Simulation summary

crystal & symmetry & theory & remark & result \\
\hline
Ge3Ga3Sb3SeS2 & P31m, trigonal & r2SCAN+D3(BJ) & - & volume 26.3 Å^3/atom \\
Sn3GeTe4 & Pm-3m & MACE-MPA-0 (machine-learned potential) & - & highest Γ-point phonon frequency of the simulation cell 84.26 cm⁻¹ \\
Sn2BaGe2 & I4/mmm, tetragonal & DFT-HSE06 & - & ΔHf -0.24 eV atom⁻¹ \\
TaNbMn & Imma & DFT-HSE06 & doubtful: it relaxed to a cell whose proportions differ from the given one's by over 8% & DOS near EF (about ±0.2 eV) 0.629 states/eV per atom; spin polarisation of the electronic states near the Fermi level 40.44 %; largest single-site spin moment (m_max) 3.473 μB \\